DFT results

crystal  space group  case  functional  remark  result
the gas-phase reaction H2O2 → 2 OH  -  -  a collision-limit estimate on PBE0-D3(BJ) with Lindemann falloff  not checked against measurements  log10 of the upper limit to the rate constant in s⁻¹ at 300 °C in 100 Pa of N$_{2}$ -7.5
Si$_{36}$O$_{75}$H$_{6}$ model of amorphous SiO$_{2}$ with a 1:6 OH-to-Si ratio  -  reaction Si-OH + HF → Si-F + H2O of one molecule with one Si-OH bond, for cleavage of one 1.6 Å bond chosen for its low final-state energy, with attack on Si bound to 4 O and the leaving-group O joining 1 H and 1 Si at 118°  rev-vdW-DF2 on r2SCAN+rVV10 geometries  barely checked against measurements; the glass is a bond-switching model; probably about 0.2 eV too low, to judge by coupled cluster on molecules; the highest of 2 saddles  TS energy (relative to the isolated molecule and bare glass) 0.84 eV; reaction barrier measured from the molecule's most stable state beside the bond 1.05 eV
alpha-alumina  -  substitutional carbon on the aluminum site next to a native oxygen interstitial, charge 0, spin 1/2, about C1 symmetry, nucleus: O with 3 Al at 1.82 to 1.88 Å and 1 O at 1.84 Å, with the most spin  r2SCAN on HSE06 geometries  this charge is never the stable one; in a test radical the isotropic part was over 25% off the all-electron value  isotropic hyperfine interaction with the oxygen-17 nucleus -125 MHz; ¹⁷O axial hyperfine parameter b with A∥ = a + 2b -96.8 MHz
an adlayer of NO on W(110)  -  1.14 nm² cell  rev-vdW-DF2  -  E$_{ads}$ per adsorbate at 7.0 nm⁻² (average, negative = bound) -3.62 eV; E$_{ads}$ per adsorbate at 8.8 nm⁻² (average, negative = bound) -3.28 eV; E$_{ads}$ per adsorbate at 10.5 nm⁻² (average, negative = bound) -2.98 eV; E$_{ads}$ per adsorbate at 14.1 nm⁻² (average, negative = bound) -2.62 eV; E$_{ads}$ per adsorbate at 15.8 nm⁻² (average, negative = bound) -2.34 eV
aluminum arsenide  F$\bar{4}$3m, No. 216  3-layer microtwin on (111), both faces combined, in a supercell with a 59 Å repeat  HSE06 on r2SCAN geometries  not checked against measurements; a shift away from the gap comes only from the repetition  calculated BGN -0.013 eV; valence band maximum relative to that of the perfect crystal 0.020 eV; ΔE$_{c}$ relative to the perfect crystal (positive = higher in energy) 0.032 eV
molybdenum adatom on zinc (0001)  -  -  r2SCAN+rVV10  functionals disagree on its spin  adatom–Zn bond length (shortest) at the most stable site 2.38 Å; adatom height at the lowest-energy site, relative to the outermost atom of the clean surface 1.56 Å; Bader charge at the lowest-energy site 0.19 e; adatom local spin magnetic moment, magnitude, by Hirshfeld analysis at the energetically most favorable site 2.25 Bohr magnetons
isomerization of the cyclic adsorbate cyclo[CCCHCHCH]* to ring-opened CCHCHCHC* on Ru(10$\bar{1}$1)  -  -  rev-vdW-DF2  this method missed its lab check; no saddle, as the path falls straight to the products  barrier along the proposed path, relative to the adsorbed reactant 0.70 eV
isolated neutral Kr–Pt atom pair  -  state: lowest found, energy reference: free atoms  scalar-relativistic CCSD(T)  not checked against measurements  two-body interaction energy at 0.5 Å separation 3304.3 eV; two-body interaction energy at 0.6 Å separation 1749.5 eV; two-body interaction energy at 0.7 Å separation 1006.0 eV; two-body interaction energy at 0.8 Å separation 608.3 eV; two-body interaction energy at 0.9 Å separation 373.6 eV; two-body interaction energy at 1 Å separation 230.9 eV